Simulation summary

r²SCAN run on rutile SnO2 in P4_2/mnm, #136, Au substituting for Sn (Au_{Sn}), substitution level 1/8 finished: unit-cell parameter a = 4.797 angstrom, cell length c = 3.193 angstrom, average distance from the impurity site to the 6 nearest atoms = 2.078 angstrom, per-atom volume change ΔV/V0 = 0.823 %
PBEsol run on InGaAlN3 in Imm2, #44 finished: unit-cell parameter a = 3.257 angstrom, unit-cell edge length b = 3.259 angstrom, cell length c = 13.91 angstrom, density = 5.705 g cm⁻³, average nearest-neighbor distance ⟨dNN⟩ = 1.964 angstrom, mean separation ⟨d⟩ between indium and its 4 closest neighbors = 2.132 angstrom
r²SCAN run on Ba3Fe2SnO9 in P4/mmm, #123, Al substituting for Fe (Al_{Fe}), substitution level 1/4 finished: unit-cell parameter a = 4.017 angstrom, cell length c = 11.87 angstrom, average distance from the impurity site to the 6 nearest atoms = 2.015 angstrom, per-atom volume change ΔV/V0 = -1.054 %
r²SCAN run on GeSi3C3Sn in Amm2, #38, As substituting for C (As_{C}) (4-fold site), substitution level 1/12 finished: unit-cell parameter a = 3.400 angstrom, unit-cell edge length b = 6.976 angstrom, cell length c = 9.857 angstrom, average distance from the impurity site to the 2 nearest atoms = 2.289 angstrom, per-atom volume change ΔV/V0 = 4.238 %
r²SCAN run on W3P in C2, #5, As substituting for P (As_{P}), substitution level 1/8 finished: unit-cell parameter a = 10.94 angstrom, unit-cell edge length b = 9.870 angstrom, cell length c = 4.836 angstrom, average distance from the impurity site to the 8 nearest atoms = 2.544 angstrom, per-atom volume change ΔV/V0 = 0.816 %
r²SCAN+D3(BJ) run on InTeH in P1, #1, Ge substituting for In (Ge_{In}) (site 2 of 2), substitution level 1/8 finished: unit-cell parameter a = 4.331 angstrom, unit-cell edge length b = 4.302 angstrom, cell length c = 11.07 angstrom, average distance from the impurity site to the 4 nearest atoms = 2.776 angstrom, per-atom volume change ΔV/V0 = -0.221 %
r²SCAN run on Pd8Zn2P in P4/mmm, Al substituting for Zn, 1 in 8 finished: unit-cell parameter a = 3.880 angstrom, cell length c = 10.71 angstrom, average distance from the impurity site to the 12 nearest atoms = 2.746 angstrom, per-atom volume change ΔV/V0 = -0.019 %
r²SCAN run on wadsleyite (Mg2SiO4) in Imma, Na substituting for Mg (site 1 of 3), 1 in 8 finished: unit-cell parameter a = 5.773 angstrom, unit-cell edge length b = 11.49 angstrom, cell length c = 8.267 angstrom, average distance from the impurity site to the 6 nearest atoms = 2.189 angstrom, per-atom volume change ΔV/V0 = 1.870 %
r²SCAN run on TiSi2 in P3212, Mn substituting for Ti, 1 in 9 finished: unit-cell parameter a = 4.664 angstrom, cell length c = 6.505 angstrom, average distance from the impurity site to the 10 nearest atoms = 2.598 angstrom, per-atom volume change ΔV/V0 = -2.465 %
r²SCAN run on Y2CuO4 in Cmce, #64 finished: unit-cell parameter a = 11.75 angstrom, unit-cell edge length b = 5.448 angstrom, cell length c = 5.446 angstrom
r²SCAN run on Rb2ZrCl2I4 in C2/m, #12 finished: unit-cell parameter a = 13.07 angstrom, unit-cell edge length b = 8.209 angstrom, cell length c = 6.590 angstrom, density = 4.000 g cm⁻³, average nearest-neighbor distance ⟨dNN⟩ = 2.869 angstrom, lattice angle β of the conventional cell = 99.10 deg
r²SCAN run on Zr6RuTe2 in P31m, #157, S substituting for Te (S_{Te}), substitution level 1/6 finished: unit-cell parameter a = 7.815 angstrom, cell length c = 3.615 angstrom, average distance from the impurity site to the 9 nearest atoms = 2.883 angstrom, per-atom volume change ΔV/V0 = -2.025 %
r²SCAN run on InAl5 in P4/mmm, #123 (remark: doubtful: the k-mesh, or the interpolation on it, may be too coarse) finished: unit-cell parameter a = 2.923 angstrom, cell length c = 12.40 angstrom
r²SCAN run on InGaAlSb3 in Cm, #8 finished: unit-cell parameter a = 14.73 angstrom, unit-cell edge length b = 4.444 angstrom, cell length c = 6.291 angstrom
r²SCAN run on In2AlAs3 in P6_3mc, #186 finished: unit-cell parameter a = 4.204 angstrom, cell length c = 20.79 angstrom
r²SCAN run on SnSi5 in P1, #1 finished: unit-cell parameter a = 3.978 angstrom, unit-cell edge length b = 7.974 angstrom, cell length c = 8.905 angstrom